Calculated properties

thermal ALD of Al3Ta on Al-terminated Al3Ta(110) from TaCl5, then Al(CH3)3, then H2, doses: 10 Pa for 2 s then 100 Pa for 10 s then 100 Pa for 10 s, with 5 s purges; a mean-field microkinetic model on r²SCAN+rVV10//rev-vdW-DF2 (worse than guessing on published processes) (remark: this model missed its lab check; saturation is unsure, as dense layers rebuild the surface; no growth of Al3Ta, with solid C favoured; that may be false, as this functional puts deposition too far uphill; the amount may depend on the film's assumed reach; the co-reactant alone keeps depositing its own metal; a gap in growth may be false, as a full layer can jam in the model); net number of Al atoms deposited per unit area per cycle at 300 °C 0.00 atoms/nm²; net number of Ta atoms deposited per unit area per cycle at 300 °C 0.00 atoms/nm²